Simulation summary

Task: estimate the r²SCAN+rVV10 result for Zn2GeSiAs4 [I-4].
Answer: mass per unit volume 5.07 g cm⁻³, energy above the convex hull of competing phases 0 meV/atom and cohesive energy 3.30 eV per atom

Task: estimate the r2SCAN meta-GGA result for VCu63 [Fm-3m] (spin polarization neglected).
Answer: mass per unit volume 9.16 g cm⁻³, cohesive energy 3.89 eV per atom and DOS(EF) 0.50 per eV per atom

Q: What does r²SCAN+rVV10 give for Li17Ag3Sn6 [P31m]?
A: The mass per unit volume is 4.08 g cm⁻³, the energy above the convex hull of competing phases is 19 meV/atom, the cohesive energy is 2.60 eV per atom and the DOS(EF) is 0.27 per eV per atom.

Task: estimate the r2SCAN meta-GGA result for Dy13Tl2 [C2/m].
Answer: mass per unit volume 9.33 g cm⁻³ and DOS(EF) 1.08 per eV per atom

When Zr0.5Ti0.5O2 (orthorhombic, Pbcn) is measured, the density is 5.06 g/cm³.
Task: estimate the r2SCAN meta-GGA result for ordered Zr0.5Ti0.5O2 [P2_12_12].
Answer: mass per unit volume 4.95 g cm⁻³, energy above the convex hull of competing phases 56 meV/atom and cohesive energy 7.10 eV per atom

In experiments on GdCrO3 (Pnma), the density is 7.662 g/cm³ (perovskite, from unit-cell volume).
Task: estimate the r2SCAN meta-GGA result for GdCrO3 [Pnma].
Answer: mass per unit volume 7.67 g cm⁻³, energy above the convex hull of competing phases -76 meV/atom and cohesive energy 6.36 eV per atom

Q: What does r2SCAN meta-GGA give for Ta4N5 [I4/m]?
A: The mass per unit volume is 13.12 g cm⁻³, the energy above the convex hull of competing phases is 52 meV/atom, the cohesive energy is 7.47 eV per atom and the DOS(EF) is 0.16 per eV per atom.

Q: What does r2SCAN meta-GGA give for BaGa3Sn [I4mm]?
A: The mass per unit volume is 6.19 g cm⁻³, the energy above the convex hull of competing phases is 18 meV/atom, the cohesive energy is 3.23 eV per atom and the DOS(EF) is 0.23 per eV per atom.

Task: estimate the r2SCAN meta-GGA result for Hg12Cd11VO24 [C2/m].
Answer: mass per unit volume 8.76 g cm⁻³, energy above the convex hull of competing phases 55 meV/atom, cohesive energy 2.79 eV per atom and DOS(EF) 0.05 per eV per atom

Q: What does r2SCAN meta-GGA give for Li3Ba2MgSb4 [P-4m2]?
A: The mass per unit volume is 4.95 g cm⁻³, the energy above the convex hull of competing phases is -20 meV/atom, the cohesive energy is 3.04 eV per atom and the DOS(EF) is 0.08 per eV per atom.

Q: What does r2SCAN meta-GGA give for LiSnF5 [C2/c]?
A: The mass per unit volume is 3.77 g cm⁻³, the energy above the convex hull of competing phases is 36 meV/atom and the cohesive energy is 4.14 eV per atom.

When VB2 (P6/mmm) is measured, the density is 5.1 g/cm³ (hexagonal, X-ray) and the cohesive energy is 6.43 eV per atom (hexagonal, atomization energy from thermochemical data at 298 K).
Task: estimate the r2SCAN meta-GGA result for hexagonal VB2.
Answer: mass per unit volume 5.18 g cm⁻³, energy above the convex hull of competing phases -61 meV/atom, cohesive energy 6.46 eV per atom and DOS(EF) 0.39 per eV per atom

Task: estimate the r²SCAN+rVV10 result for Ag3BiSe2S2 [C2].
Answer: mass per unit volume 6.28 g cm⁻³, energy above the convex hull of competing phases 147 meV/atom and cohesive energy 3.01 eV per atom

Task: estimate the r2SCAN meta-GGA result for Ti4Cd2O [C2/m].
Answer: mass per unit volume 6.38 g cm⁻³, energy above the convex hull of competing phases 100 meV/atom, cohesive energy 4.18 eV per atom and DOS(EF) 0.63 per eV per atom

Task: estimate the r2SCAN meta-GGA result for RbSnIO6 [P6_322].
Answer: mass per unit volume 4.60 g cm⁻³, energy above the convex hull of competing phases 38 meV/atom and cohesive energy 3.63 eV per atom

Q: What does r²SCAN+rVV10 give for Y5Sb3 [P6_3/mcm] (spin polarization neglected)?
A: The mass per unit volume is 6.15 g cm⁻³, the cohesive energy is 4.88 eV per atom and the DOS(EF) is 0.851 per eV per atom.